First-principles data

At the r²SCAN+rVV10 level, Fm-3m KF(100) on Cmc21 K2S3(010) shows a work of separation of 0.357 J/m², a shortest distance across of 2.58 Å and an interface dipole of -0.156 eV.

At the PBEsol level, CrB-type ZrSi shows a net moment of 0.00 μB/atom.

According to r²SCAN with HSE06 band edges, a film of dimolybdenum carbide on beryllium telluride (001) (remark: this method failed a lab check: a barrier's change between two contacts on one III–V crystal; this method failed a lab check: a barrier's change between two nitrides or other such compounds on Si or Ge) has an electron barrier of 1.89 eV and a hole barrier of 0.518 eV.

At the HSE06 + spin-orbit coupling level, Zn0.3125Cd0.6875Se/Zn0.25Cd0.4375Mg0.3125S0.3125Se0.5625Te0.125 on InP(001) shows an electron barrier from the first layer into the second of 0.349 eV, a hole barrier from the first layer into the second of 0.0925 eV, a calculated first layer's gap of 1.56 eV and a calculated second layer's gap of 2.00 eV.

At the r²SCAN+rVV10 level, P4/mbm Nb3Si2 (100) covered by P6/mmm aluminum diboride (10-12) shows a work of separation of 3.49 J/m², a shortest distance across of 2.04 Å and a contact potential of 1.64 eV.

According to r2SCAN, K2BaCaNb2O8 (P-3m1) has a bulk modulus of 59 GPa.

According to r²SCAN+rVV10, F-43m aluminum antimonide (111)B covered by Pm-3m SmRh (111), coincidence cell 2 has a shortest distance across of 2.37 Å and an interface dipole of -1.42 eV.

According to r²SCAN+rVV10 with HSE06 band edges, Fm-3m aluminum (111) on Pmc2_1 AlGaN2 (100) [wurtzite (11-20)] (remark: this method failed a lab check: a barrier's change between two metals on one substrate) has an electron barrier of 1.67 eV and a hole barrier of 2.72 eV.